Computed values

## CuMg2AlSe4 (No. 121)
HSE results
calculated smallest direct gap: 2.72 eV
theoretical density: 3.91 g/cm3
ΔE vs. competing phases: 13 meV atom⁻¹

## K4PbO3 (No. 2)
GGA-PBEsol results
calculated smallest direct gap: 2.32 eV

## LaLu2BiO6 (No. 146)
GGA-PBE results
calculated smallest direct gap: 3.22 eV

## Cs2BeSn4 (No. 216)
HSE results
calculated smallest direct gap: 1.12 eV

## RbCuSe (No. 51)
HSE results
calculated smallest direct gap: 2.43 eV

## RbMnFeS3 (No. 20)
r2SCAN+rVV10 results
calculated smallest direct gap: 0.87 eV

## orthorhombic TlBr
HSE results
calculated smallest direct gap: 2.63 eV
lab value: TlBr (Pm-3m): smallest direct gap = 3.02 eV

## Ca2AgBiS4 (Fmmm)
HSE results
calculated smallest direct gap: 1.94 eV